Calculations on a thin film exposing the (110) face of Li2GaPTe (film thickness ~10 Å, plane indexed on the ordered lattice) with DFT-PBEsol yield a calculated band gap of 0.00 eV.
With DFT (r2SCAN), we obtain for Co3Si [P63/mmc] a density of states within about 0.4 eV of the Fermi level of 1.055 states/eV per atom.